Calculated properties

LaTa2Fe3 in P4/mmm, (110) surface, 8.6 Å film by r²SCAN+rVV10 → total magnetic moment per atom 0.60 Bohr magnetons per atom
Ca2Sr6NiPd in No. 38 by PBEsol → v_L (polycrystal) 3.285 km s⁻¹, transverse sound velocity v_t of the polycrystalline aggregate 1.960 km s⁻¹, Debye characteristic temperature from elastic data 188.2 K
ZrIrSn in No. 190, Ga_Sn center, 1 in every 12 substituted by HSE06 → ΔE_sub -0.24 eV
CaPdIn5 in No. 123, V_In^× center (12-fold site), periodic cell with 28 atoms by HSE06 → DOS near E_F (about ±0.4 eV) 0.326 states/eV per atom
LaGa2Si2 in P-3m1, (11-20) surface, 12.8 Å film by r²SCAN → DOS near E_F (about ±0.2 eV) 0.470 states/eV per atom
Ge2SeTe, 2D form by LDA (remark: doubtful) → E_vac − E_CBM 3.84 eV
Co7Ni2 in No. 162, Ni_Co^× center (next to 6 Co and 6 Ni), Ni-rich case, periodic cell with 27 atoms by PET-OMat-S (machine-learned potential) → formation enthalpy -0.01 eV
Sn2Ge3SeTe4 in Imm2, (100) surface, 4.2 Å film by HSE06 → E_vac − E_CBM 3.89 eV
HgZn4S5 in No. 82, Zn_i^× center, periodic cell with 40 atoms by evGW@r²SCAN → calculated electronic gap between occupied and empty levels 1.803 eV
Ag8Ge in No. 139 by PBEsol → frequency of the lowest Γ-point optical mode (negative values denote imaginary frequencies) 82.25 1/cm
TiSi4C5 in No. 44, V_Ti^× center, periodic cell with 50 atoms by r²SCAN → cell spin magnetic moment 2 μB
Ti2Ge in No. 129, H_i^× center, periodic cell with 24 atoms by LAK → DOS near E_F (about ±0.4 eV) 0.775 states/eV per atom